Calculated properties

| Compound | Space group | System | lab value | Method | Remark | Electron effective mass [electron masses] |
|---|---|---|---|---|---|---|
| ScIn2GaO6 | R3 | -2% uniaxial strain along [1-100] | - | PBEsol | - | 0.28 |
| TiHfPb₂O₆ | P4/mmm, No. 123 | - | - | WC | - | 0.73 |
| Pb₂SSe | P4/nmm, No. 129 | - | - | rVV10 | - | 0.14 |
| GaScMgO₄ | R3m, No. 160 | +4.5% strain along the [0001] axis, no transverse cell relaxation | - | TPSS | - | 0.38 |
| TiZrBa₂O₆ | P4mm, No. 99 | biaxial ε∥ = -2.4%, (001) plane | - | PBE | doubtful | 0.71 |
| ZrHf₃O₈ | P4̄m2, No. 115 | biaxial ε∥ = -2.4%, (001) plane | - | PBE | - | 1.20 |
| Mg₂HgS₃ | P6₃mc, No. 186 | - | - | PBE+D3 | - | 0.18 |
| Al₂InSc₃N₆ | C2, No. 5 | - | - | PBEsol | - | 0.45 |
| Ge3SSeTe | P3m1 | - | - | GLLB-SC | - | 0.19 |
| Mo₄Se₇Te | Cm, No. 8 | +1% [001] uniaxial strain | - | GFN1-xTB (tight binding) | - | 0.83 |
| SnO | - | two-dimensional (2D) nanosheet, uniaxial strain of +2% in the sheet plane, transverse to the shortest primitive vector | - | WC | - | 0.43 |
| GeSi₃C₄ | P3m1, No. 156 | -0.75% [0001] uniaxial strain | - | PBEsol | - | 0.35 |
| Ge₂CO₆ | C222, No. 21 | at the lattice parameters of Si₂CO₆ | - | PBEsol | - | 0.51 |
| Ga3Al2N5 | R3m | - | - | BLYP+D3(BJ) | - | 0.23 |
| moissanite-6H (SiC) | - | biaxial ε∥ = +2.4%, (112̄0) plane | unstrained SiC (6H, P63mc): electron mass = 0.61 m_e | PBE | - | 0.50 |
| rock-salt BaS | - | biaxially strained by +1.5% in the (001) plane, cell otherwise fixed | - | WC | doubtful | 0.40 |